Computed values

We ran rev-vdW-DF2 on HfRuTi2 (P4/mmm) and found that its average volume per atom is 16.8 Å3/atom.
We ran r²SCAN on Ca3RbSr2 (P4/mmm) and found that its formation energy per atom is 0.09 eV/atom.
When Si2N2O (Cmc21) (-3% biaxial strain in the (010) plane) is calculated with B3PW91, the theoretical VBM–CBM gap is 7.53 eV.
When CuHfRuSc (F-43m) is calculated with PBEsol, the electrical resistivity at 300 K is 16.7 micro-ohm cm.